Computed values

formula	symmetry	system	functional	remark	result
hexagonal Pd2Si	-	Re dopant on a Si site (site 2 of 2), 5.56% Re-doped	HSE12s	-	density of electronic states g(E) within roughly 0.4 eV on either side of the Fermi level 0.194 states/eV per atom
cubic Hf4Co7Ge6	#229	W dopant on a Hf site, 1 out of 8	r²SCAN	doubtful: the cells may be in different spin or electronic states, so their differences needn't come from the stated change	density of electronic states g(E) within roughly 0.4 eV on either side of the Fermi level 0.419 states/eV per atom
trigonal Hf6GeAs2	#157	-	HSE	-	density of electronic states g(E) within roughly 0.4 eV on either side of the Fermi level 0.292 states/eV per atom
trigonal Nb3V8Al	#156	neutral Al antisite on the Nb site (next to 1 Al, 3 Nb and 12 V), 36-atom simulation cell	r2SCAN+SOC	-	density of electronic states g(E) within roughly 0.4 eV on either side of the Fermi level 1.134 states/eV per atom
rhombohedral Sc2PAs	#166	neutral interstitial Li atom, 28-atom simulation cell	GGA-PBEsol	-	density of electronic states g(E) within roughly 0.4 eV on either side of the Fermi level 0.161 states/eV per atom
monoclinic Sc4AsSbBi2	#10	S dopant on a Sb site, 1 out of 4	r²SCAN	-	density of electronic states g(E) within roughly 0.4 eV on either side of the Fermi level 0.244 states/eV per atom
Zn7Ga3	P-1	neutral Zn-on-Ga antisite (10-fold site), 30-atom cell	r²SCAN	-	density of electronic states g(E) within roughly 0.4 eV on either side of the Fermi level 0.231 states/eV per atom
rhombohedral V3Mn2Al2	#166	neutral vacancy on the vanadium sublattice (4-fold site), 28-atom simulation cell	r2SCAN+rVV10	doubtful	density of electronic states g(E) within roughly 0.4 eV on either side of the Fermi level 0.586 states/eV per atom; max. atomic spin moment m_s 3.293 μ_B
tetragonal VMoPd	#129	-	r2SCAN+SOC	-	density of electronic states g(E) within roughly 0.4 eV on either side of the Fermi level 0.907 states/eV per atom
tetragonal Pt2AgGa	#123	Ge dopant on a Ga site, 1 out of 8	SOGGA	-	density of electronic states g(E) within roughly 0.4 eV on either side of the Fermi level 0.263 states/eV per atom
D022 TaAl3	-	Li dopant on an Al site (site 1 of 2), 1 out of 27	rev-vdW-DF2	-	density of electronic states g(E) within roughly 0.4 eV on either side of the Fermi level 0.246 states/eV per atom
CrAl7	Fm-3m	-	HSE	-	density of electronic states g(E) within roughly 0.4 eV on either side of the Fermi level 0.319 states/eV per atom; DOS spin polarization near E_F 3.53 %; max. atomic spin moment m_s 3.728 μ_B
tetragonal MnFeAu4Zn2	#123	-	GGA-PBEsol	-	density of electronic states g(E) within roughly 0.4 eV on either side of the Fermi level 0.561 states/eV per atom; DOS spin polarization near E_F -48.51 %; max. atomic spin moment m_s 3.720 μ_B; orbital moment of the most magnetic element -0.015 μ_B; enthalpy of mixing ΔH_mix from the Fm-3m end members MnAu2Zn and FeAu2Zn -5.043 meV/atom
Ti3InN	C2/m	-	DFT-LDA	-	density of electronic states g(E) within roughly 0.4 eV on either side of the Fermi level 0.718 states/eV per atom
hexagonal CaIn3	#194	neutral Ca antisite on the In site, 24-atom simulation cell	r2SCAN+SOC	-	density of electronic states g(E) within roughly 0.4 eV on either side of the Fermi level 0.485 states/eV per atom
trigonal SnZrNb2S8	#156	neutral vacancy on the S sublattice (site 3 of 8), 48-atom simulation cell	rVV10	-	density of electronic states g(E) within roughly 0.4 eV on either side of the Fermi level 0.481 states/eV per atom
tetragonal NiAu4Zn3	#123	neutral vacancy on the Au sublattice (next to 6 Au and 8 Zn), 32-atom simulation cell	r2SCAN+SOC	-	density of electronic states g(E) within roughly 0.4 eV on either side of the Fermi level 0.429 states/eV per atom
PtAgCu6	P4/mmm	-	r²SCAN	-	density of electronic states g(E) within roughly 0.4 eV on either side of the Fermi level 0.267 states/eV per atom
A15-type V3Ge	-	La dopant on a vanadium site, 1 out of 24	vdW-DF3-opt1	-	density of electronic states g(E) within roughly 0.4 eV on either side of the Fermi level 1.137 states/eV per atom
Li8TaO6	R-3	S substituting for O, 16.7% S	revTPSS	-	density of electronic states g(E) within roughly 0.4 eV on either side of the Fermi level 0.282 states/eV per atom
monoclinic Ti5NbCo6	#12	Ir dopant on a Co site (next to 5 Co, 2 Nb and 6 Ti), 1 out of 12	GGA-PBEsol	doubtful: it relaxed to a cell whose proportions differ from the given one's by over 8%	density of electronic states g(E) within roughly 0.4 eV on either side of the Fermi level 0.899 states/eV per atom
monoclinic Mg7In	#12	-	TASK	-	density of electronic states g(E) within roughly 0.4 eV on either side of the Fermi level 0.343 states/eV per atom
ZrIrRhIn	I-4m2	-	GGA-PBEsol	-	density of electronic states g(E) within roughly 0.4 eV on either side of the Fermi level 0.302 states/eV per atom
orthorhombic HfWSi	#62	Ti dopant on a Hf site, 1 out of 8	optB88-vdW	-	density of electronic states g(E) within roughly 0.4 eV on either side of the Fermi level 0.408 states/eV per atom
KBa3Ru2O9	P-3m1	S substituting for O (5-fold site), 1 in 18	GGA-PBEsol	not the ground state; doubtful: the cell isn't fully relaxed	density of electronic states g(E) within roughly 0.4 eV on either side of the Fermi level 0.504 states/eV per atom; DOS spin polarization near E_F 11.20 %; net spin magnetisation per cell 3.204 μ_B; max. atomic spin moment m_s 1.018 μ_B
MgMnPd6	I4mm	-	r2SCAN+rVV10	-	density of electronic states g(E) within roughly 0.4 eV on either side of the Fermi level 0.713 states/eV per atom; DOS spin polarization near E_F -9.63 %; max. atomic spin moment m_s 4.289 μ_B
TiS	P63/mmc	Mg substituting for Ti, 1 in 18	mBEEF	-	density of electronic states g(E) within roughly 0.4 eV on either side of the Fermi level 0.643 states/eV per atom
Ti2WCo	P4/mmm	neutral Co vacancy, 32-atom cell	GGA-PBEsol	-	density of electronic states g(E) within roughly 0.4 eV on either side of the Fermi level 0.921 states/eV per atom; max. atomic spin moment m_s 0.000 μ_B
tetragonal SrCa2LaIr	#123	Sc dopant on a Sr site, 25% Sc-doped	BLYP	-	density of electronic states g(E) within roughly 0.4 eV on either side of the Fermi level 0.839 states/eV per atom
cubic Li3LaNb4O12	#204	Zr dopant on a Nb site, 1 out of 8	r²SCAN	-	density of electronic states g(E) within roughly 0.4 eV on either side of the Fermi level 0.181 states/eV per atom
Y2OsNiSi2Ge2	Pm	-	r²SCAN	-	density of electronic states g(E) within roughly 0.4 eV on either side of the Fermi level 0.455 states/eV per atom; enthalpy of mixing ΔH_mix from the Amm2 end members Y2OsNiGe4 and Y2OsNiSi4 1.303 meV/atom
monoclinic HfGe2	#15	Zr dopant on a Hf site, 1 out of 10	optB86b-vdW	-	density of electronic states g(E) within roughly 0.4 eV on either side of the Fermi level 0.291 states/eV per atom